Computed values

formula, symmetry, case, method, result
tetragonal zinc selenate, I4₁/a, same cell size and shape as ZnMoO₄, PBE0, calculated E_g (direct) 4.223 eV
tetragonal Au₃Mg₄, I4/mmm, "(110)-plane biaxial strain: +3.6%, cell clamped out of plane", PET-OMat-S (machine-learned potential), "E_strain 21.01 meV atom⁻¹; average in-plane normal stress (+ tensile, − compressive) 4.463 GPa"